Task: estimate the SevenNet-l3i5 (machine-learned potential) result for a neutral gallium-on-gold antisite (site 2 of 3) in Au$_4$Ga$_3$La$_2$Sb [P-4m2] (30-atom cell, from the pure elements) (remark: doubtful: it relaxed to a cell whose proportions differ from the given one's by over 8%).
Answer: formation energy 0.20 eV

Q: What does optB88-vdW give for CoGeSn [F-43m] (remark: doubtful: it includes the strain energy of another functional's geometry)?
A: The formation energy is 0.09 eV per atom.

Task: estimate the HSE result for the neutral molybdenum vacancy (3-fold site) in C$_2$MoTa [P-6] (36-atom cell, from the pure elements) (remark: doubtful: it includes the strain energy of another functional's geometry).
Answer: formation energy 4.09 eV

Q: What does HSE03 give for niobium incorporated on the scandium sublattice in CoIr$_2$Sc$_3$Sn$_3$ [P-62m] (1 in 9) (remark: doubtful)?
A: The density of states within about 0.4 eV of the Fermi level is 0.163 states/eV per atom, the net spin moment of the cell is 2.051 μB and the largest spin moment on one atom is 1.122 μB.

Task: estimate the r²SCAN result for InAl4P2Sb3 [Cm].
Answer: hole mass (harmonic mean over directions) 0.339 m_e

Task: estimate the GGA-PBEsol result for tungsten incorporated on the zirconium sublattice in CoTi$_4$Zr [P4/mmm] (1 in 4) (remark: doubtful).
Answer: net spin moment of the cell 0.892 μB and largest spin moment on one atom 0.346 μB

Q: What does WC give for GaKPo$_2$ [I4/mcm] (remark: doubtful: it includes the strain energy of another functional's geometry)?
A: The formation energy is -0.51 eV per atom.

Q: What does GGA-PBEsol give for the (100) surface of Ga4GeSb2Te [I-42m] (12.1 Å film)?
A: The ionization energy is 4.37 eV.

Q: What does r2SCAN+D3(BJ)-ATM give for sulfur incorporated on the oxygen sublattice (3-fold site) in fergusonite lutetium niobate [C2/c] (1 in 16)?
A: The substitution energy is 4.40 eV.

Q: What does rev-vdW-DF2 give for MoS$_3$SeW [Pm]?
A: The mean spacing of the layers is 6.254 Å.

Q: What does r²SCAN give for silver incorporated on the gold sublattice in AuC$_2$Na [P4/mmm] (1 in 16)?
A: The lattice constant a is 3.726 Å, the lattice constant c is 5.208 Å, the mean distance from the doped site to its 2 nearest neighbours is 2.022 Å and the change in volume per atom is 0.058 %.

Q: What does r²SCAN give for La5Ru2Au [Fmmm]?
A: The lattice constant a is 11.16 Å, the lattice constant b is 11.16 Å and the lattice constant c is 14.14 Å.

Task: estimate the GGA-PBEsol result for Mn substituting for Ti in Ti2Co3Si [P63/mmc] (1 in 12).
Answer: substitution energy 1.13 eV

Q: What does GGA-PBEsol give for a neutral Cu vacancy (8-fold site) in MnCu3Al4 [P4/mmm] (32-atom cell, from the pure elements)?
A: The formation energy is 0.26 eV.

Task: estimate the DD-r2SCANH result for a neutral O vacancy (site 2 of 7) in LiInP2O7 [P21] (44-atom cell).
Answer: theoretical widest gap near the Fermi level 7.503 eV and theoretical gap between filled and empty levels 7.503 eV

Task: estimate the HSE result for thallium incorporated on the indium sublattice (site 2 of 2) in In$_3$Sc$_2$Te$_6$Y [C2/m] (1 in 9).
Answer: theoretical widest gap near the Fermi level 0.289 eV and theoretical gap between filled and empty levels 0.289 eV

Task: estimate the N12-SX result for Al$_3$As$_4$In(11-20) [P3m1] (10.2 Å film).
Answer: theoretical smallest direct gap 2.186 eV

Task: estimate the PET-OMat-S (machine-learned potential) result for the neutral selenium vacancy (next to 3 Mo) in a sheet of Mo$_2$NbSe$_6$ (27-atom cell, from the pure elements).
Answer: formation energy 3.12 eV

Q: What does r2SCAN+D3(BJ) give for a nanosheet of Hf$_2$S$_4$Te$_2$V [C2/m] (1 layer) (remark: doubtful: it includes the strain energy of another functional's geometry)?
A: The formation energy is -1.22 eV per atom.

When Mg2TiO4 (Fd-3m) is measured, the density is 3.53 g/cm³ (298 K).
Q: What does r²SCAN give for Mg2TiO4 [P-1]?
A: The density is 3.287 g/cm³, the mean distance to the nearest neighbour is 1.941 Å and the mean distance from Ti to its 6 nearest neighbours is 1.994 Å.

Q: What does GGA-PBEsol give for Ag$_2$Cu [P3m1]?
A: The density of states within about 0.4 eV of the Fermi level is 0.272 states/eV per atom.

Task: estimate the PET-OMAD-S (machine-learned potential) result for the neutral titanium vacancy (11-fold site) in BiTi$_3$ [C2] (32-atom cell, Ti-rich).
Answer: formation energy 1.81 eV

Task: estimate the HSE result for a neutral Hf vacancy (site 2 of 2) in Hf2ZrSiC4 [P3m1] (32-atom cell).
Answer: mean outward shift of the defect site's first shell of neighbours 0.273 Å and largest shift of a host atom 0.798 Å

Q: What does GGA-PBEsol give for Mg3Y2Au4 [P-3m1]?
A: The density of states within about 0.2 eV of the Fermi level is 0.559 states/eV per atom.